hexagonal intermetallic YAuZn₄(11-20) (P6/mmm, hexagonal), 6.6-Å-thick slab
functional: PET-OMAD-S (machine-learned potential)
surface energy: 1.13 J/m²

monoclinic NbVO₅ (niobium vanadium oxide) (Cm, monoclinic), (0 1 0) surface, 9.2-Å-thick slab
functional: r²SCAN
surface energy: 0.71 J/m²

trigonal ordered Ga₀.₅Al₀.₅P(11-20) (P3m1, trigonal), 7.8-Å-thick slab
functional: SevenNet-0 (machine-learned potential)
surface energy: 0.71 J/m²

MnP-type NiSi (Pnma), (001) surface, 11.0 Å film
functional: PET-OMat-S (machine-learned potential)
surface energy: 1.81 J/m²

cadmoselite (CdSe), (10-10) surface, 11.4-Å-thick slab
functional: r²SCAN
remark: doubtful: it includes the strain energy of another functional's geometry
surface energy: 0.32 J/m²

B1 GeC(0 0 1), 8.7-Å-thick slab
functional: GGA-PBEsol
surface energy: 0.84 J/m²

tetragonal BaO₂(0 0 1), 10.1-Å-thick slab
functional: r²SCAN
surface energy: 0.34 J/m²

B20 OsSi(0 0 1), 9.6-Å-thick slab
functional: vdW-DF2
remark: doubtful: it includes the strain energy of another functional's geometry
surface energy: 2.16 J/m²

cubic AlSb(1 1 0), 10.9-Å-thick slab
functional: PET-OMAD-S (machine-learned potential)
surface energy: 0.61 J/m²

orthorhombic intermetallic Ag₃CuSn₂(0 1 0) (Immm, orthorhombic), 4.2-Å-thick slab
functional: r²SCAN
remark: doubtful: it includes the strain energy of another functional's geometry
surface energy: 0.75 J/m²

rhombohedral Bi(11-20) (R-3m, rhombohedral), 9.2-Å-thick slab
functional: DFT-LDA
remark: doubtful: it includes the strain energy of another functional's geometry
surface energy: 0.52 J/m²
lab value: Bi (phase not stated): mean surface energy 0.5 J/m² (513 K)

TiTaO4 (I41md), (110) surface, 7.1 Å film
functional: GGA-PBE
surface energy: 0.82 J/m²

trigonal TiMoN₂ (titanium molybdenum nitride) (P-3m1, trigonal), (10-10) surface, 9.7-Å-thick slab
functional: GGA-PBE
remark: doubtful: it includes the strain energy of another functional's geometry
surface energy: 1.92 J/m²

CuPt-ordered GaAs₀.₅Sb₀.₅(11-20) (R3m, rhombohedral), 6.4-Å-thick slab
functional: DFT-LDA
remark: doubtful: it includes the strain energy of another functional's geometry
surface energy: 0.71 J/m²

orthorhombic intermetallic RuIrCo(1 0 0) (Imm2, orthorhombic), 5.4-Å-thick slab
functional: GGA-PBE
surface energy: 2.77 J/m²

hexagonal WMo₂C₃ (tungsten molybdenum carbide) (P-6m2, hexagonal), (11-20) surface, 5.8-Å-thick slab
functional: r²SCAN
surface energy: 3.70 J/m²